Computed values

With RPBE, we obtain for Ru substituting for Ni at the Σ3 (111)[1-10] symmetric tilt grain boundary in CsCl-type NiAl (one solute atom per 0.57 nm²) (remark: not checked against measurements) a lowest segregation energy, referenced to a substitutional site in bulk NiAl (negative values favour segregation) of -0.13 eV.

Calculations on NiAl(110)/SiO2(0001) coincidence interface (α-quartz, O-terminated), Cl on Ni site (solute replacing Ni, d = 0.4 Å from the interface plane, solute density 1/1.74 nm⁻², coincidence cell 15:8, twist 30°, ε(SiO2) = 2.9%, 0.8%) with r²SCAN (remark: not checked against measurements; an idealized interface, with no sites tried inside the SiO2; the partner has distorted; the solute relaxes over 1 Å off that site) yield an E_seg relative to a substitutional site in bulk NiAl (negative if bound) of -5.57 eV.